Formula	Space group	System	Method	Remark	Result
W3MoO12	P4	V substituting for W (site 1 of 3), 1 in 6	PET-OMAD-S (machine-learned potential)	-	substitutional energy 1.58 eV
Ru2Pt	Immm	neutral Ru vacancy, 27-atom cell	PBE	-	average DOS within approximately ±0.4 eV of the Fermi level 1.095 states/eV per atom
hexagonal Tl$_3$Cl$_2$I	P$\bar{6}$m2	(11$\bar{2}$0) surface plane, 4.6 Å slab	PBE	-	electron affinity 2.58 eV
monoclinic In$_2$BrCl	Pm	-	LDA	doubtful: it includes the strain energy of another functional's geometry	excess enthalpy over a mechanical mixture of Cmcm InBr and Cmcm InCl 8.363 meV per atom